Simulation summary

## Tl2CuCdCl6 (I4/m, no. 87)
r2SCAN+U+rVV10 results
occupied Cd 4d band centre relative to the VBM: -7.06 eV
chlorine 3p occupation number per atom: 5.5
occupied Cl 3p band centre relative to the VBM: -1.78 eV

## C16H10AuN6NaS6 (P21/c, no. 14)
r2SCAN+rVV10 shifted to the HSE06 gap results
theoretical offset of the absorption onset above the band gap: 0.03 eV
direct absorption edge (α = 10 μm⁻¹): 2.30 eV
direct absorption coefficient at 589 nm: 0.00 per μm
ideal solar cell efficiency for a 0.5 μm thick absorber with direct absorption only: 18.1 %

## CaB2S4 (Cccm, no. 66)
r2SCAN with spin–orbit coupling results
r²SCAN bandgap including SOC: 2.50 eV

## CaCu5P2 (Immm, no. 71)
r²SCAN results
elastic stiffness C11: 171 GPa
elastic stiffness C12: 64.0 GPa
elastic stiffness C13: 76.5 GPa
elastic stiffness C22: 240 GPa
elastic stiffness C23: 68.7 GPa
elastic stiffness C33: 201 GPa

## Ag5CuSe4 (Immm, no. 71)
r²SCAN results
Drude plasma energy ħΩ_p: 3.68 eV
r.m.s. Fermi speed: 5.00 ×10⁵ m/s
ρ0 × λ: 20.5 ×10⁻¹⁶ Ω m²
lowest plasma frequency ωp: 2.52 eV
largest principal plasma frequency: 4.51 eV
ρ0λ along the best axis: 15.0 ×10⁻¹⁶ Ω m²

## C14H13N5O5 (P-1, no. 2)
r2SCAN+rVV10 results
valence-band separation Ev1 − Ev2: 0.05 eV

## CaPuGe2O7 (C2, no. 5)
r²SCAN results
Js: 0.29 T

## Co2RuIr9 (P4/mmm, no. 123)
r²SCAN results
shortest Co–Ir distance: 2.65 Å
closest Ir–Ir contact distance: 2.68 Å
shortest Ru–Ir distance: 2.69 Å

## HgCd2NpO6 (R3)
r2SCAN shifted to the HSE06 gap results
direct absorption edge (α = 1 μm⁻¹): 3.41 eV
theoretical offset of the absorption onset above the band gap: 0.39 eV
direct absorption edge (α = 10 μm⁻¹): 3.76 eV
direct absorption coefficient at 589 nm: 0.00 per μm
ideal solar cell efficiency for a 0.5 μm thick absorber with direct absorption only: 1.7 %

## CaSc4Pd5 (P4/mmm, no. 123)
r²SCAN results
reflectivity (450 nm): 32 %
reflectivity (550 nm): 43 %
reflectivity (633 nm): 60 %
reflectivity (650 nm): 65 %

## LaRh6P4 (P-6m2)
r²SCAN results
average Bader volume per La atom: 18.1 Å3
average Bader volume per Rh atom: 14.7 Å3
average Bader volume per P atom: 13.4 Å3

## NaNbCl6 (P21/c)
r2SCAN+rVV10 results
niobium 4d occupation number per atom: 3.4
chlorine 3p occupation number per atom: 5.3
occupied Cl 3p band centre relative to the VBM: -1.55 eV

## Li2MnCrF6 (P1, no. 1)
HSE results
largest unsigned sphere-projected magnetic moment among manganese sites: 4.25 Bohr magnetons
largest unsigned sphere-projected magnetic moment among chromium sites: 3.12 Bohr magnetons

## Ag2ZnGa3 (C2/m)
r²SCAN results
average Bader volume per Ag atom: 18.1 Å3
average Bader volume per Zn atom: 15.0 Å3
average Bader volume per Ga atom: 16.4 Å3

## LiTlCuF6 (C2/c)
r2SCAN+U results
unsigned on-site spin magnetic moment (Cu, w/ SOC): 0.81 Bohr magnetons

## Ba2Pt4Ga3Sb (P-4m2, no. 115)
r²SCAN results
absorptive part of the interband relative permittivity at 0.5 eV: 65
absorptive part of the interband relative permittivity at 0.75 eV: 42
absorptive part of the interband relative permittivity at 1 eV: 30
absorptive part of the interband relative permittivity at 1.25 eV: 26
absorptive part of the interband relative permittivity at 1.5 eV: 28
absorptive part of the interband relative permittivity at 2 eV: 16